Computed values

According to GGA-PBEsol, TiCrN₂ [P-3m1] (-1% biaxial strain in the (0001) plane) has a density of states within about 0.4 eV of the Fermi level of 0.637 states/eV per atom, a spin polarisation near the Fermi level of 34.64 %, a largest spin moment on one atom of 2.178 μB, an energy relative to the unstrained cell of 3.124 meV/atom and a mean in-plane stress, positive in tension of -5.107 GPa.